Simulation summary

When an ordered monolayer of the thiol C6H6S (R-SH → RS* + ½ H2, R = phenyl) on clean Ni(111) single-crystal surface (packing density 3.21 molecules/nm², 1 per supercell) is calculated with rev-vdW-DF2 (remark: a ring has leant over, and binds through its carbons), the mean number of bonds to the surface is 8 per molecule, the mean bond length from the molecule's C to the surface's Ni is 2.25 Å and the mean bond length from the molecule's S to the surface's Ni is 2.26 Å.
When an ordered monolayer of the carboxylic acid C13H10O2 (R-COOH → RCOO* + ½ H2, R = biphenyl-4-yl) on clean Co(0001) single-crystal surface (packing density 3.81 molecules/nm², 2 per supercell) is calculated with rev-vdW-DF2, the mean number of bonds to the surface is 2 per molecule and the mean bond length from the molecule's O to the surface's Co is 1.96 Å.